LC-ωPBE-D3(BJ)/SMD//B3LYP-D4 predicts that the aqueous cleavage of the Si-O bond of SiF2-O in the ring SiF2O(SiH2O)3 (a cluster model of SiO2) by water (3 further explicit waters, in pure water, an alternative to the lowest path found, associative path) (remark: this method missed its lab check) has a ΔG‡ at 25 °C (maximum rise in G from the reactants or any prior minimum) of 44.3 kJ/mol. optB88-vdW on rev-vdW-DF2 geometries predicts that an ordered monolayer of the thiol C2H6S (R-SH → RS* + ½ H2, R = ethyl) on bare Ag(111) surface (4.63 molecules per nm², 1 per cell) (remark: not checked against measurements; noisy by about 0.05 eV) has a substrate workfunction (WF) before SAM deposition of 4.77 eV. transition-state theory on HSE06-D3(BJ)//r2SCAN+rVV10 with a CCSD(T) cluster correction predicts that the reaction GeH3CH3(g) → GeH2CH3* + H* (dissociative adsorption) at the two atoms of one dimer (bare Si and bare Si) on otherwise Cl-saturated Si(001)(2×1) (2.36 nm² cell) (remark: r2SCAN+rVV10 missed its lab check on barriers) has a common logarithm of the rate constant in s⁻¹ for the adsorbed reactant to cross the barrier at 800 °C of 11.1 and a common logarithm of the rate constant in s⁻¹ for the adsorbed reactant to cross the barrier at 1000 °C of 11.3. B2GP-PLYP-D3(BJ)//ωB97X-D3(BJ) gives the TiCl3⁻ + OCH2CF3 channel of dissociative attachment to TiCl3(OCH2CF3) in the gas phase (remark: not checked against measurements) a thermochemical threshold at 0 K of 2.24 eV. DD-r2SCAN gives C on Si's site next to F on O's site in alpha-quartz SiO2 (P3221) (in its lowest form at each charge) (remark: depends on the cell's size; its two charges lie on unlike sites or axes; not checked against measurements) a linear pressure coefficient of ε(0/-1) − E_VBM of -190 meV/GPa and a d[EC − ε(0/-1)]/dP of 319 meV/GPa. ωB97X-D3(BJ) gives the gas-phase reaction HfCpCl3 + cyclo[OSiH2OSiH2OSiH2] → Hf(OSiH2OSiH2OSiH2Cl)CpCl2 (second reactant: a molecular model of a siloxane ring of three Si; surface modeled: silica) a molar reaction entropy ΔrS at T = 298 K and p = 1 bar of -166.6 J/(mol K) and a ZPE correction to ΔH_rxn of 0.9 kJ/mol. r2SCAN+rVV10 gives tetragonal (P42/nmc) HfO2 with La on 12.5% of the cation sites and compensating vacancies on 3.12% of the O sites, with the dopants clustered on neighbouring sites (stress-free, Hf28La4O62 cell) (remark: this method missed its lab check; the tetragonal cell is distorted, and is tetragonal only on average) an εr^S (static, mean) of 27.1, a lowest principal low-frequency permittivity at constant strain, electronic plus ionic of 22.5, an intermediate principal static dielectric constant at constant strain of 26.9 and a largest principal static dielectric constant at fixed strain of 31.9. r2SCAN meta-GGA gives an O atom (bonded to 2 In and 1 Ga; 2.41 Å from the defect) at interstitial H (charge +1; as a hydroxyl; nearest metals In at 2.6 Å, In at 2.7 Å, In at 2.7 Å, Ga at 2.9 Å and In at 3.0 Å) in amorphous In-Ga-Zn oxide (In:Ga:Zn = 10:1:1) (remark: not checked against measurements; a learned potential made the glass; without the cell's charged background, about 0.2 eV higher per unit of positive charge; with the core hole its sign may differ) an initial-state O 1s core-level shift (CLS) from the mean O binding energy in the defect-free film of -0.33 eV and an initial-state O 1s core-level shift (CLS) from the same atom's binding energy in the pristine structure of 0.17 eV. HSE06 ΔSCF predicts that a Hf atom (bonded to 6 O at 2.03 to 2.25 Å and 1 H at 2.04 Å; bonded to the added H; 1.0 Å into the monoclinic HfO2 from the interface) at an O vacancy with added 2 H (charge 0; 0.3 Å into the amorphous SiO2 from the interface) in a stack of monoclinic HfO2(001) on amorphous SiO2 (remark: atoms' shifts narrowly missed their lab check; one small model of the interface; atoms move off their sites; the frozen core made Hf's shifts 21% too large in test molecules) has a Hf 4f CLS vs. the same atom with the defect absent of -0.38 eV. r2SCAN+rVV10 predicts that cleavage on the (10-10) plane of C (P63/mmc) (graphitic structure, a cut that shares one atomic plane's atoms between the two sides) (remark: r2SCAN probably overstates the clean faces' magnetism; this cut was chosen for its relaxed work, and a flat one may break fewer bonds) has a cohesive stress at a rigid separation of 1.4 Å of 23.3 GPa, a cohesive stress at a rigid separation of 1.9 Å of 7.51 GPa, a cohesive stress at a rigid separation of 2.6 Å of 2.28 GPa and a cohesive stress at a rigid separation of 3.6 Å of 0.71 GPa. RPBE//r2SCAN+rVV10 gives the initially bare (10-10) surface of AlN after replacing 4.3 N per nm² with 3 Br each (0.93 nm² cell) (remark: a rebuilt layer, which a real surface needn't reach) a ΔV_vac relative to the unmodified surface, referenced to the bulk-like potential in the slab interior of 2.48 eV. PBEsol on HSE06 geometries predicts that a P vacancy (V_P) in zinc-blende GaP (charge 0, spin 1/2, about Cs symmetry, nucleus: Ga with 3 P at 2.39 to 2.49 Å, 3.59 Å from the atom with the most spin) (remark: this charge is never the stable one) has a spin density integrated over the atom's Voronoi cell of 0.061 electrons. r2SCAN+rVV10 predicts that single Nb atom on freestanding 1T-ZrS2 monolayer with one S vacancy in the top S layer (remark: not checked against measurements) has an out-of-plane diffusion barrier across the sheet from the top side, from the landing site of 1.52 eV and a permeation barrier through the sheet from the lower side, relative to the adsorption site where the atom lands of 2.27 eV. r2SCAN meta-GGA predicts that Si-site C paired with N-site O (C_Si–O_N) in beta-Si3N4 (charge -2, C1 symmetry, local vibrational mode: the 2nd highest of 2 found about its light atoms, in a phonon gap) (remark: its lab check passed, but had no case like this; may lie within the host's longitudinal optical band) has a Δω_harm (¹²C→¹³C at defect C) of -7.6 cm⁻¹. RPBE//r2SCAN+rVV10 gives the etch step *MoF + *F → MoF2(g) (the Mo is an adatom, and takes F from the terrace) on Mo(110) with a terrace F coverage of 0.9 nm⁻² (1.12 nm² cell) (remark: not checked against measurements; a higher saddle may lie on the way; the open-shell product is less sure) an overall activation energy with desorption included, taken as the largest climb from any state to a later one of 4.03 eV. a collision-limit estimate on CCSD(T)//PBE0-D3(BJ) predicts that the gas-phase reaction FeCp(SiH3)(CO)2 → Fe(SiH3)(CO)2 + Cp (remark: not checked against measurements; a ground state's spin is unsure; a large T1 diagnostic) has a maximum possible log10 k∞ at 200 °C, k∞ in s⁻¹ of -31.2, a maximum possible log10 k∞ at 300 °C, k∞ in s⁻¹ of -22.0 and a maximum possible log10 k∞ at 400 °C, k∞ in s⁻¹ of -15.6. r2SCAN+rVV10 gives Si-substituted Hf0.5Zr0.5O2 with the tetragonal P42/nmc structure and an Si cation fraction of 6.25% (clamped to the polar phase's (001) plane at 0% biaxial strain, in its own lowest orientation, one quasi-random Hf15Zr15Si2O64 cell) (remark: the tetragonal cell is distorted, and is tetragonal only on average) a CN_eff(O) of 2.9 and a mean bond distance of O to its bonded neighbours of 2.069 Å. LC-ωPBE-D3(BJ)/SMD//B3LYP-D4 gives the aqueous cleavage of the Si-O bond of SiH-O at a corner of the cage Si4O6, whose other corners bear H (a cluster model of hydrogen silsesquioxane) by acid hydrolysis with H3O⁺ (3 further explicit waters, etchant at 1 mol/L, associative path) (remark: this method missed its lab check; the change with temperature is unreliable; probably too high, as the hydronium must stay beside the bond) a per-bond log10 TST rate (rate in s⁻¹) for 1 M etchant at T = 80 °C of 1.6 and a per-bond log10 TST rate (rate in s⁻¹) for 1 M etchant at T = 160 °C of 1.8. scalar-relativistic r2SCAN gives an isolated pair of neutral Au and Bi atoms (lowest electronic state found) a HOMO level at 0.45 Å separation of -4.42 eV, a HOMO level at 0.5 Å separation of -3.63 eV, a HOMO level at 0.6 Å separation of -2.95 eV, a HOMO level at 0.7 Å separation of -3.74 eV, a HOMO level at 0.8 Å separation of -4.48 eV and a HOMO level at 0.9 Å separation of -5.68 eV. rev-vdW-DF2 gives the reaction cyclo[CH(Si)CHCHCHCH]* → (Cp)* + Si* on Si-terminated hexagonal MoSi2(10-11) (remark: this method missed its lab check) a barrier height from the adsorbed reactant to the transition state of 1.24 eV. PBE0-D3(BJ) gives the gas-phase reaction SrEt2 → SrEt + Et (remark: not checked against measurements) a BDE_298 of 158.9 kJ/mol and a ΔS of reaction at T = 298 K and p = 1 bar of 164 J/(mol K). HISS gives a single O2 molecule in an interstitial position in amorphous 1:5 Ga-Zn oxide (at a site beside a void where it rests at charge 0 as a triplet O2 molecule, with O bonded to no metal, and O bonded to Zn at 2.46 Å, Fermi level at the conduction band minimum, against O2 gas) (remark: a learned potential made the glass; not checked against measurements, and a related check on crystals missed; without dispersion; one site in one model; includes a lasting rearrangement of the glass) a ΔEf (charge -1) of -0.78 eV and a ΔEf (charge -2) of -1.59 eV. transition-state theory on RPBE with r2SCAN+rVV10's prefactor gives a single Cu adatom on Ru(0001) with Ti in a quarter of its top layer (remark: not checked against measurements; the added element's arrangement is assumed) a hopping rate per path in the easiest direction at 25 °C of 3.5e+06 s⁻¹, a hopping rate per path in the easiest direction at 100 °C of 5.2e+07 s⁻¹, a hopping rate per path in the easiest direction at 250 °C of 1.1e+09 s⁻¹ and a hopping rate per path in the easiest direction at 400 °C of 6.1e+09 s⁻¹. r2SCAN meta-GGA predicts that an O atom (bonded to 1 In and 3 Zn; 3.37 Å from the defect) at an O vacancy (charge +2; the missing O was bonded to 1 In and 2 Ga; nearest metals Ga at 2.6 Å, In at 2.7 Å, Ga at 2.8 Å, Zn at 3.3 Å and Ga at 3.3 Å) in amorphous multicomponent oxide with In, Ga and Zn cations in a mole ratio of 2:1:2 (remark: not checked against measurements; a learned potential made the glass; without the cell's charged background, about 0.2 eV higher per unit of positive charge; with the core hole its sign may differ) has an initial-state O 1s core-level shift (CLS) from the mean O binding energy in the defect-free film of -0.24 eV and an initial-state O 1s core-level shift (CLS) from the same atom's binding energy in the pristine structure of -0.01 eV.